trigonal TiMo2SiC4 [P3m1], P3m1-type order, 20% pairs of dissimilar atoms by SevenNet-l3i5 (machine-learned potential) (remark: doubtful: it relaxed to a cell whose proportions differ from the given one's by over 8%) => cell volume per atom 12.4 Å³ per atom